DFT results

When Al4P2AsSb (space group #160) is calculated with GFN1-xTB (tight binding), the V/N is 22 A^3/atom.
When GeS (space group F-43m) is calculated with DFT (PBE) (remark: doubtful: it includes the strain energy of another functional's geometry), the formation energy is 0.0 eV atom⁻¹. Experimentally, GeS (Pnma) has a formation enthalpy of -69 kJ/mol (298 K).
We ran DFT (PBEsol) on Cd2Zn2S3Se (space group #156) (+1.5% (0001) biaxial strain) and found that its V/N is 23 A^3/atom.
We ran rigid-ion Morse (force field) on rutile (titania) (+0.75% shear, axes [100] and [001]) and found that its energy relative to the unstrained structure is 0.248 meV atom⁻¹ and its tangential stress is 1.011 GPa.
When KNaNiF4 (space group #42) (+2% (110) biaxial strain) is calculated with DFT (r2SCAN), the highest spin magnetic moment among all atomic sites is 1.706 Bohr magnetons, the energy relative to the unstrained structure is 2.510 meV atom⁻¹ and the mean in-plane stress σ_∥ (positive = tensile) is 1.758 GPa.
We ran DFT (PBEsol) on TaNbWC3 (space group #156) (under uniaxial strain of -1.5% in the [0001] direction) (remark: doubtful: the k-mesh, or the interpolation on it, may be too coarse) and found that its density of states N(E) averaged over approximately E_F ± 0.2 eV is 0.379 states/eV per atom.
When a nanosheet of tungsten(IV) oxide (WO2) is calculated with SevenNet-l3i5 (machine-learned potential), the mean in-plane stiffness (2D Young's modulus) is 51.94 N/m.
We ran SevenNet-0+D3(BJ) (machine-learned potential) on Ga3AlAs4 (space group #156) (remark: without LO-TO splitting) and found that its highest-frequency Γ mode without LO–TO splitting is 311 1/cm.